DFT results

Crystal  Case  Method  Remark  Quadrupole coupling eQVzz/h of ⁹⁹Tc [MHz]
antiferrodistortive STO  Tc_Ti defect, charge +1, spin 1, about C1 symmetry, nucleus: Tc with 6 O at 1.89 to 2.01 Å, part of the defect and with the most spin  PBEsol on HSE06 geometries  not checked against measurements; some of the distortion may be the host's own  16.9